{"compound": "PS2", "space_group": "C2/m", "method": "HSE06+D3", "calculated bandgap [eV]": 1.35}
{"compound": "Hf4GaGeSi2", "space_group": "P-6m2", "method": "PET-MAD-S 1.6 (machine-learned potential)", "lowest optical-branch frequency at the BZ center (negative for an imaginary mode) [cm^-1]": 70.09}
{"compound": "Fe3CoNi12", "space_group": "P4/mmm", "method": "MEAM (force field)", "C44 [GPa]": 112.5, "Poisson's ratio (Voigt–Reuss–Hill average)": 0.286, "speed of sound (longitudinal, polycrystalline) [km/s]": 6.001, "isotropic aggregate VS [km/s]": 3.284, "Debye temperature ΘD from the average sound velocity [K]": 487.8}
{"compound": "Nb4ZrC4", "space_group": "I4/m", "method": "N12", "D(E) averaged from about 0.2 eV below to about 0.2 eV above EF [states/eV per atom]": 0.454}
{"compound": "VSi", "space_group": "P2_13", "method": "DFT (r2SCAN)", "unit-cell parameter a [Å]": 4.711, "mass density [g/cc]": 5.020, "average nearest-neighbor distance ⟨dNN⟩ [Å]": 2.376, "shortest distance between vanadium and a neighbouring atom [Å]": 2.376}
{"compound": "Ta3WB3", "space_group": "R3m", "system": "+0.75% uniaxial strain along [0001]", "method": "DFT (r2SCAN)", "avg. transverse strain εT [%]": -0.242}
{"compound": "W2MoSe4Te2", "space_group": "P3m1", "system": "+1.5% biaxial strain in the (0001) plane, other dimensions held", "method": "r²SCAN+D3(BJ)", "average electron effective mass [mₑ]": 0.43}
{"compound": "CuIn4AlO8", "space_group": "F-43m", "method": "DFT (r2SCAN)", "unit-cell parameter a [Å]": 8.885, "mass density [g/cc]": 6.419, "average nearest-neighbor distance ⟨dNN⟩ [Å]": 2.008}